First-principles data

vanadium digermanide (#62) by optB88-vdW → density of states within about 0.4 eV of the Fermi energy 0.730 states/eV per atom
Co<sub>5</sub>Te<sub>8</sub> (#12) by r2SCAN → density of states within about 0.4 eV of the Fermi energy 0.405 states/eV per atom, spin polarisation near the Fermi level -4.25 %, maximum local spin moment 1.479 Bohr magnetons
N<sub>3</sub>Sc<sub>2</sub>Ti (#65) by HSE12s → density of states within about 0.4 eV of the Fermi energy 0.178 states/eV per atom
Mo<sub>3</sub>SSe<sub>7</sub>Ti (#8), at 2 GPa by r2SCAN+D3(BJ) → density of states within about 0.4 eV of the Fermi energy 0.304 states/eV per atom
Ru6CoSi7 (P4/mmm) by LDA (VWN) → density of states within about 0.4 eV of the Fermi energy 0.253 states/eV per atom
Pd7LiCu4 (Pmm2) by PBEsol → density of states within about 0.4 eV of the Fermi energy 0.784 states/eV per atom
Ni4Mo3WSe16 (C2) by LAK → density of states within about 0.4 eV of the Fermi energy 0.578 states/eV per atom
Ge<sub>2</sub>Ni<sub>3</sub>Pt (#156) by PBEsol → density of states within about 0.4 eV of the Fermi energy 0.525 states/eV per atom